Relaxed structures from a DFT study of N on Si's site at the Si core of the 90° Shockley partial in SiC (F-43m)

They can include metastable forms and reference structures, such as a clean host or a free molecule. Learned potentials proposed many of the starting structures, and made any amorphous part.

The defect in the dipole's cell (C288NSi287, charge +1), relaxed in r2SCAN:
576
Lattice="15.0888 -15.1411 0.0158 16.9147 15.1411 -0.0209 0 0 12.3218" pbc="T T T"
Si 13.835 -9.774 0.008
C 8.442 -7.88 0.015
Si 15.607 -7.252 0.005
C 15.643 -5.36 0.005
C 20.928 -5.385 0.006
Si 22.701 -4.791 0.023
Si 6.6 -4.696 0.008
Si 17.432 -4.734 0.003
C 22.753 -2.906 0.025
C 27.846 -2.92 0.008
C 6.527 -2.798 0.002
C 12.19 -2.814 0.004
C 17.536 -2.844 0.001
Si 2.875 -2.196 0.01
Si 14.034 -2.194 0.003
C 2.621 -0.308 0.032
C 14.298 -0.31 0.006
Si 0.812 0.323 0.003
Si 6.081 0.371 0.025
C 11.064 2.125 0.031
C 16.28 2.213 0
C 27.269 2.158 0.005
Si 12.823 2.849 0.008
Si 18.084 2.844 -0.005
Si 29.044 2.831 -0.007
C 12.843 4.723 0.009
C 18.154 4.733 0.002
C 23.549 4.682 0.028
Si 25.352 5.33 0.004
Si 14.622 5.36 0.005
Si 19.952 5.355 0.005
C 9.344 7.227 -0.001
C 14.628 7.24 0.007
C 19.967 7.254 0.002
Si 11.106 7.845 0.021
Si 16.397 7.882 0.001
Si 21.756 7.887 0.006
C 11.082 9.707 0.048
C 16.361 9.769 -0.004
C 21.732 9.792 -0.005
Si 12.828 10.351 0.006
Si 18.126 10.407 -0.008
C 18.032 12.297 -0.015
Si 14.471 12.906 -0.018
Si 23.545 2.755 0.065
Si 24.523 -2.327 0.171
N 10.918 0.548 0.17
C 25.056 -0.503 0.606
Si 8.849 0.509 1.14
C 26.591 -0.496 1.316
C 9.4 -2.735 1.434
C 11.646 -0.159 1.403
C 8.481 2.284 1.441
C 13.054 -12.934 1.546
Si 14.814 -12.293 1.549
C 14.738 -10.402 1.548
C 20.033 -10.368 1.529
Si 16.505 -9.769 1.547
C 11.129 -7.882 1.545
C 16.49 -7.882 1.545
C 21.778 -7.888 1.538
Si 18.261 -7.25 1.544
Si 12.927 -7.247 1.547
C 18.291 -5.369 1.544
C 7.548 -5.296 1.544
C 12.963 -5.341 1.546
Si 20.067 -4.756 1.546
Si 9.364 -4.667 1.502
Si 14.771 -4.726 1.545
C 20.148 -2.871 1.541
C 14.875 -2.832 1.547
Si 16.696 -2.204 1.54
Si 11.296 -2.109 1.478
C 22.17 -0.385 1.49
C 16.929 -0.318 1.528
Si 18.76 0.311 1.5
Si 30.174 0.312 1.51
Si 13.474 0.359 1.519
C 3.266 2.23 1.532
C 13.656 2.228 1.548
C 18.96 2.199 1.53
Si 20.796 2.803 1.534
Si 4.985 2.906 1.517
Si 10.225 2.919 1.54
Si 15.435 2.856 1.542
C 15.495 4.737 1.544
C 20.847 4.709 1.543
C 26.244 4.668 1.538
C 10.231 4.762 1.527
Si 6.697 5.398 1.505
Si 11.994 5.371 1.548
Si 17.277 5.37 1.541
C 17.29 7.259 1.541
C 22.667 7.253 1.548
Si 13.748 7.868 1.549
Si 19.072 7.891 1.54
C 13.714 9.744 1.549
C 19.042 9.788 1.535
Si 15.463 10.393 1.537
Si 20.821 10.431 1.534
C 15.371 12.279 1.524
Si 17.109 12.93 1.523
C 16.89 14.822 1.517
Si 11.131 -9.802 1.551
Si 23.548 -7.301 1.55
Si 7.544 -7.233 1.557
C 23.544 -5.453 1.56
Si 25.293 -4.843 1.626
C 3.828 -2.811 1.554
Si 21.924 -2.276 1.555
Si 26.965 -2.332 1.555
Si 5.611 -2.145 1.565
C 5.354 -0.257 1.607
Si 3.484 0.345 1.56
Si 26.27 2.727 1.552
Si 22.655 5.328 1.567
C 11.989 7.232 1.557
C 25.264 -2.999 1.715
C 24.384 2.106 1.657
Si 23.919 0.23 1.87
C 9.121 -0.269 2.844
Si 8.599 -2.111 3.008
C 29.28 -0.336 3.011
Si 21.339 0.266 3.02
Si 27.402 0.264 2.963
Si 7.589 2.935 3.014
C 7.589 4.786 3.033
C 15.717 -12.924 3.088
Si 17.465 -12.284 3.091
C 12.051 -10.418 3.088
C 17.396 -10.4 3.086
Si 13.833 -9.777 3.087
Si 19.149 -9.76 3.08
C 8.442 -7.881 3.094
C 13.821 -7.878 3.086
C 19.132 -7.889 3.083
Si 15.606 -7.252 3.085
Si 20.896 -7.277 3.08
Si 10.236 -7.228 3.081
C 15.643 -5.361 3.085
C 20.904 -5.42 3.086
C 10.254 -5.293 3.065
Si 22.671 -4.851 3.093
Si 12.069 -4.677 3.07
Si 17.431 -4.734 3.084
Si 6.652 -4.64 3.091
C 22.676 -3.025 3.09
C 27.849 -2.905 3.102
C 17.531 -2.847 3.081
C 6.651 -2.665 3.087
C 12.141 -2.745 3.064
Si 2.868 -2.197 3.087
Si 14.011 -2.181 3.08
Si 19.324 -2.225 3.079
C 2.63 -0.306 3.084
C 14.239 -0.3 3.086
C 19.541 -0.337 3.058
Si 0.824 0.325 3.069
Si 16.083 0.329 3.074
Si 10.866 0.387 3.075
C 16.282 2.213 3.079
C 21.658 2.155 3.097
C 27.244 2.164 3.064
C 5.834 2.348 3.063
C 11.027 2.254 3.079
Si 18.088 2.841 3.074
Si 29.033 2.821 3.06
Si 12.804 2.865 3.087
C 12.851 4.738 3.088
C 18.158 4.735 3.079
C 23.546 4.681 3.128
Si 25.353 5.328 3.086
Si 9.35 5.385 3.073
Si 14.624 5.367 3.086
Si 19.958 5.358 3.082
C 9.344 7.237 3.079
C 14.631 7.245 3.087
C 19.977 7.264 3.08
Si 11.111 7.842 3.103
Si 16.398 7.884 3.082
Si 21.772 7.904 3.084
C 11.092 9.693 3.129
C 16.361 9.771 3.077
C 21.763 9.831 3.074
Si 12.828 10.356 3.095
Si 18.125 10.407 3.073
C 18.028 12.297 3.064
Si 14.466 12.916 3.056
Si 6.017 0.498 3.212
Si 23.534 2.756 3.186
Si 24.357 -2.351 3.268
C 23.843 -0.517 3.733
Si 8.118 0.512 4.229
C 22.301 -0.507 4.406
C 26.734 -0.382 4.548
C 8.45 2.316 4.545
C 13.04 -12.936 4.622
Si 14.809 -12.297 4.627
C 14.734 -10.404 4.628
C 20.034 -10.366 4.627
Si 11.149 -9.777 4.628
Si 16.503 -9.771 4.627
C 11.138 -7.866 4.621
C 16.487 -7.883 4.626
C 21.782 -7.888 4.618
Si 18.258 -7.254 4.623
Si 23.551 -7.291 4.637
Si 7.543 -7.233 4.635
Si 12.93 -7.233 4.62
C 18.285 -5.375 4.625
C 23.547 -5.437 4.644
C 7.549 -5.299 4.63
C 12.96 -5.325 4.613
Si 20.061 -4.769 4.624
Si 9.361 -4.661 4.618
Si 14.769 -4.72 4.621
C 20.133 -2.895 4.622
C 3.81 -2.831 4.621
C 14.87 -2.829 4.618
C 9.4 -2.724 4.61
Si 21.906 -2.334 4.613
Si 26.96 -2.274 4.632
Si 16.689 -2.202 4.619
Si 5.576 -2.146 4.626
Si 11.285 -2.139 4.645
C 16.914 -0.316 4.614
Si 3.421 0.336 4.644
Si 13.428 0.349 4.647
Si 18.731 0.315 4.6
Si 30.154 0.311 4.57
C 3.259 2.229 4.619
C 13.639 2.225 4.627
C 18.945 2.204 4.618
Si 20.775 2.818 4.621
Si 26.34 2.807 4.637
Si 4.982 2.909 4.617
Si 10.2 2.91 4.614
Si 15.427 2.851 4.621
C 15.495 4.736 4.624
C 20.839 4.719 4.627
C 26.28 4.713 4.621
C 10.22 4.768 4.614
Si 22.648 5.34 4.649
Si 6.702 5.394 4.59
Si 11.989 5.374 4.631
Si 17.278 5.367 4.621
C 11.99 7.235 4.641
C 17.291 7.256 4.621
C 22.664 7.259 4.629
Si 13.75 7.869 4.629
Si 19.071 7.887 4.62
C 13.718 9.741 4.628
C 19.038 9.781 4.613
Si 15.464 10.397 4.616
Si 20.815 10.421 4.613
C 15.371 12.287 4.602
Si 17.111 12.933 4.601
C 16.893 14.826 4.583
Si 25.303 -4.83 4.684
C 25.279 -2.978 4.74
C 5.169 -0.282 4.677
C 11.57 -0.258 4.679
C 24.558 2.141 4.741
Si 24.988 0.257 4.954
C 7.835 -0.285 5.94
Si 21.508 0.257 6.048
C 10.268 -5.32 6.147
Si 8.317 -2.139 6.087
C 19.62 -0.339 6.102
C 29.364 -0.338 6.126
Si 27.568 0.263 6.082
C 21.688 2.156 6.138
C 5.878 2.254 6.141
Si 7.59 2.931 6.099
C 7.584 4.785 6.126
C 18.033 12.299 6.145
Si 14.472 12.908 6.143
C 15.711 -12.924 6.169
Si 17.46 -12.283 6.17
C 12.054 -10.41 6.17
C 17.397 -10.396 6.167
Si 13.834 -9.769 6.169
Si 19.15 -9.743 6.161
C 8.442 -7.879 6.176
C 13.818 -7.867 6.166
C 19.139 -7.871 6.163
Si 20.909 -7.259 6.161
Si 10.239 -7.236 6.162
Si 15.605 -7.247 6.166
C 15.637 -5.354 6.166
C 20.929 -5.387 6.167
Si 22.703 -4.794 6.185
Si 6.599 -4.696 6.17
Si 12.082 -4.7 6.162
Si 17.428 -4.731 6.164
C 22.754 -2.908 6.186
C 27.847 -2.917 6.169
C 6.526 -2.803 6.163
C 12.182 -2.804 6.162
C 17.529 -2.841 6.161
Si 2.876 -2.195 6.17
Si 14.024 -2.189 6.164
Si 19.332 -2.222 6.153
C 2.621 -0.307 6.191
C 14.278 -0.307 6.167
Si 0.813 0.324 6.164
Si 16.082 0.327 6.154
Si 6.056 0.361 6.17
C 16.276 2.213 6.162
C 27.27 2.159 6.166
C 11.076 2.35 6.163
Si 18.08 2.844 6.157
Si 23.544 2.755 6.226
Si 29.045 2.832 6.154
Si 12.83 2.904 6.168
C 18.154 4.734 6.163
C 23.549 4.682 6.189
C 12.87 4.766 6.17
Si 25.351 5.331 6.165
Si 9.347 5.387 6.153
Si 14.633 5.381 6.166
Si 19.951 5.355 6.166
C 9.343 7.238 6.161
C 14.638 7.256 6.168
C 19.967 7.253 6.163
Si 11.107 7.851 6.183
Si 16.403 7.889 6.162
Si 21.756 7.887 6.167
C 11.083 9.712 6.21
C 16.365 9.775 6.157
C 21.732 9.79 6.156
Si 12.829 10.355 6.167
Si 18.129 10.41 6.153
Si 24.524 -2.328 6.332
Si 10.913 0.511 6.309
C 25.056 -0.503 6.768
Si 8.816 0.502 7.317
C 26.591 -0.495 7.477
C 9.406 -2.728 7.607
C 22.168 -0.386 7.649
C 8.451 2.314 7.623
C 13.055 -12.933 7.707
Si 14.816 -12.292 7.71
C 14.738 -10.4 7.708
C 20.034 -10.369 7.69
Si 11.131 -9.8 7.712
Si 16.506 -9.768 7.707
C 11.128 -7.879 7.706
C 16.49 -7.88 7.705
C 21.779 -7.888 7.7
Si 18.262 -7.25 7.704
Si 23.551 -7.303 7.717
Si 7.544 -7.232 7.718
Si 12.924 -7.24 7.711
C 23.546 -5.455 7.724
C 18.29 -5.368 7.703
C 7.549 -5.296 7.706
C 12.956 -5.328 7.714
Si 20.067 -4.756 7.706
Si 9.364 -4.66 7.667
Si 14.766 -4.72 7.709
C 20.147 -2.872 7.7
C 3.827 -2.813 7.715
C 14.866 -2.826 7.714
Si 21.924 -2.277 7.714
Si 26.966 -2.331 7.716
Si 16.689 -2.201 7.703
Si 5.611 -2.147 7.725
Si 11.326 -2.137 7.697
C 16.919 -0.315 7.692
Si 3.484 0.344 7.722
Si 13.492 0.336 7.73
Si 18.753 0.311 7.662
Si 30.176 0.313 7.673
C 3.263 2.229 7.692
C 13.648 2.223 7.708
C 18.958 2.199 7.691
Si 26.27 2.727 7.712
Si 20.795 2.803 7.695
Si 4.983 2.903 7.675
Si 10.2 2.948 7.69
Si 15.428 2.853 7.705
C 15.496 4.738 7.706
C 20.846 4.708 7.704
C 26.244 4.668 7.699
C 10.223 4.791 7.705
Si 22.654 5.328 7.728
Si 6.699 5.399 7.668
Si 11.992 5.381 7.709
Si 17.277 5.37 7.703
C 11.991 7.241 7.72
C 17.291 7.26 7.703
C 22.667 7.252 7.71
Si 13.75 7.873 7.709
Si 19.072 7.891 7.701
C 13.715 9.749 7.71
C 19.042 9.787 7.696
Si 15.464 10.396 7.698
Si 20.821 10.43 7.695
C 15.373 12.281 7.685
Si 17.111 12.931 7.684
C 16.893 14.823 7.68
Si 25.294 -4.842 7.789
C 5.346 -0.259 7.769
C 11.748 -0.287 7.786
C 24.384 2.106 7.817
C 25.264 -2.999 7.877
Si 23.919 0.23 8.029
C 9.092 -0.281 9.048
Si 27.402 0.264 9.124
C 15.718 -12.924 9.25
C 12.051 -10.419 9.248
C 17.397 -10.401 9.247
Si 13.833 -9.777 9.247
Si 19.15 -9.761 9.241
C 13.821 -7.879 9.246
C 19.132 -7.889 9.243
Si 15.606 -7.252 9.245
Si 20.896 -7.277 9.241
Si 10.236 -7.228 9.243
C 15.642 -5.361 9.245
C 20.904 -5.42 9.246
C 10.254 -5.295 9.231
Si 17.43 -4.734 9.243
C 17.531 -2.846 9.241
Si 2.869 -2.198 9.248
Si 19.324 -2.225 9.238
Si 8.593 -2.11 9.179
C 19.542 -0.337 9.217
C 29.28 -0.336 9.172
Si 0.828 0.325 9.233
Si 21.339 0.266 9.179
C 11.015 2.24 9.227
C 16.283 2.213 9.243
C 27.245 2.164 9.225
C 5.824 2.347 9.227
Si 18.088 2.841 9.236
Si 29.034 2.821 9.221
Si 7.576 2.945 9.168
Si 12.793 2.857 9.241
C 12.847 4.732 9.248
C 18.158 4.735 9.241
C 7.583 4.794 9.204
Si 25.352 5.328 9.247
Si 9.349 5.377 9.246
Si 14.62 5.364 9.244
Si 19.957 5.357 9.244
C 14.629 7.243 9.247
C 19.977 7.264 9.241
Si 16.397 7.883 9.242
Si 21.771 7.904 9.245
C 16.361 9.77 9.238
C 21.762 9.829 9.235
Si 18.125 10.407 9.234
C 18.028 12.297 9.225
Si 14.466 12.916 9.217
Si 17.467 -12.285 9.253
C 8.442 -7.882 9.256
Si 22.671 -4.851 9.255
Si 12.07 -4.681 9.261
Si 6.651 -4.641 9.252
C 22.676 -3.025 9.251
C 27.849 -2.906 9.264
C 12.143 -2.755 9.287
C 6.647 -2.67 9.25
Si 14.014 -2.179 9.261
C 2.638 -0.306 9.252
C 14.267 -0.299 9.292
Si 16.094 0.328 9.256
Si 10.837 0.371 9.303
C 21.658 2.154 9.257
Si 23.534 2.756 9.346
C 23.546 4.681 9.289
C 9.344 7.233 9.254
Si 11.11 7.84 9.267
C 11.092 9.692 9.293
Si 12.828 10.355 9.257
Si 24.357 -2.351 9.429
Si 6.016 0.498 9.372
C 23.843 -0.517 9.893
Si 8.108 0.507 10.392
C 22.302 -0.506 10.566
C 26.734 -0.382 10.709
Si 30.154 0.31 10.731
C 8.432 2.309 10.701
C 16.893 14.824 10.744
C 13.04 -12.937 10.783
Si 14.809 -12.298 10.788
C 14.734 -10.405 10.788
C 20.032 -10.366 10.791
Si 11.149 -9.78 10.789
Si 16.503 -9.772 10.787
C 11.139 -7.869 10.782
C 16.487 -7.885 10.786
C 21.78 -7.886 10.783
Si 18.258 -7.255 10.783
Si 23.549 -7.291 10.802
Si 7.542 -7.234 10.797
Si 12.933 -7.242 10.785
C 18.286 -5.376 10.784
C 23.546 -5.437 10.808
C 7.548 -5.301 10.792
C 12.968 -5.341 10.784
Si 20.061 -4.769 10.784
Si 25.302 -4.831 10.846
Si 9.361 -4.669 10.781
Si 14.774 -4.726 10.785
C 20.134 -2.895 10.782
C 3.81 -2.83 10.783
C 14.881 -2.836 10.786
C 9.392 -2.739 10.781
Si 21.906 -2.333 10.773
Si 26.96 -2.275 10.793
Si 16.698 -2.204 10.783
Si 5.577 -2.15 10.786
C 16.936 -0.318 10.783
Si 3.432 0.336 10.814
Si 18.742 0.314 10.764
Si 13.424 0.36 10.842
C 3.26 2.228 10.784
C 13.64 2.225 10.786
C 18.949 2.204 10.779
Si 10.192 2.839 10.776
Si 20.777 2.818 10.782
Si 26.34 2.806 10.798
Si 4.981 2.909 10.779
Si 15.429 2.851 10.781
C 10.227 4.716 10.797
C 15.491 4.733 10.784
C 20.84 4.719 10.788
C 26.28 4.712 10.782
Si 22.648 5.339 10.81
Si 6.699 5.397 10.754
Si 11.983 5.354 10.791
Si 17.276 5.366 10.782
C 11.986 7.22 10.803
C 17.289 7.254 10.782
C 22.664 7.259 10.791
Si 13.746 7.861 10.789
Si 19.07 7.886 10.781
C 13.716 9.735 10.79
C 19.037 9.78 10.774
Si 15.462 10.394 10.777
Si 20.815 10.421 10.773
C 15.37 12.284 10.763
Si 17.111 12.931 10.762
C 25.278 -2.979 10.902
Si 11.256 -2.12 10.864
C 5.191 -0.283 10.855
C 24.558 2.14 10.902
C 11.504 -0.173 11.031
Si 24.988 0.256 11.114
C 7.924 -0.282 12.116
Si 8.321 -2.155 12.248
Si 21.513 0.257 12.21
Si 27.567 0.262 12.242
Si 7.594 2.933 12.248
C 15.711 -12.925 12.331
Si 17.459 -12.283 12.333
C 12.054 -10.412 12.331
C 17.395 -10.396 12.328
Si 19.147 -9.743 12.323
C 13.821 -7.876 12.328
C 19.137 -7.87 12.324
Si 20.906 -7.257 12.323
Si 10.24 -7.241 12.323
C 10.27 -5.327 12.309
Si 12.086 -4.711 12.324
Si 19.337 -2.223 12.315
C 19.63 -0.34 12.265
C 29.362 -0.34 12.286
Si 16.098 0.325 12.314
C 21.69 2.156 12.299
C 5.886 2.257 12.308
C 7.583 4.782 12.289
Si 9.347 5.374 12.311
